Simulation summary

Crystal & System & Functional & Remark & O 1s binding energy shift in the initial-state approximation, relative to the O mean in the pristine film [eV] & ΔEB(O 1s, initial state) with respect to the same site in the defect-free cell [eV] \\
\hline
amorphous InGaZnO4 (cooled at 3 K/ps) & O atom (bonded to 1 In and 3 Zn; 3.24 Å from the defect) at an O vacancy (charge +2; the missing O was bonded to 1 In, 1 Ga and 1 Zn; nearest metals Zn at 2.3 Å, Zn at 2.8 Å, Ga at 3.0 Å, Ga at 3.0 Å and In at 3.2 Å) & r2SCAN & not checked against measurements; a learned potential made the glass; without the cell's charged background, about 0.2 eV higher per unit of positive charge; with the core hole its sign may differ & 0.24 & 0.44 \\